First-principles data

Formula; System; Functional; Remark; Result
gaseous Zr(MeCp)Me; name: methyl(methylcyclopentadienyl)zirconium; ωB97M-V//ωB97X-D3(BJ); a ground state's spin is unsure; "Zr 4d character of the excess-electron orbital in the relaxed anion 82 %; C 2p character of the excess-electron orbital in the relaxed anion 12 %; rms radius of the anion orbital holding the extra electron after geometry relaxation 1.9 Å"
gaseous Zr(iPr)(OMe)3; name: isopropyltrimethoxozirconium; ωB97M-V//ωB97X-D3(BJ); the ion is at best metastable; "Zr 4d character of the excess-electron orbital in the relaxed anion 60 %; Zr 5s character of the excess-electron orbital in the relaxed anion 26 %; O 2p character of the excess-electron orbital in the relaxed anion 4 %; portion of the geometry-optimised anion's extra-electron orbital falling outside the shells occupied in the free atoms 7 %; rms radius of the anion orbital holding the extra electron after geometry relaxation 2.1 Å"